Calculated properties

Zn2CrGe2 in Imm2 / DFT-PBE / total magnetic moment per atom 0.36 μB/atom
MoV2WO10, nanosheet, biaxially strained in plane by -0.5% / DFT-PBE / total magnetic moment per atom 0.14 μB/atom
Na4CuPdF8 in P-1, +0.8% biaxial strain in the (100) plane / vdW-DF-cx / total magnetic moment per atom 0.07 μB/atom
VBiS4 in P-6m2 / PBE+D3(BJ) / total magnetic moment per atom 0.14 μB/atom